ZnGa2SnN4 (Pc, No. 7); DD-r²SCANH with spin-orbit coupling; Eg^dir − Eg (DD-r2SCANH) 0.00 eV
tin(II) phosphite (Cmce, No. 64); r²SCAN; G 6 GPa; Young's modulus 17 GPa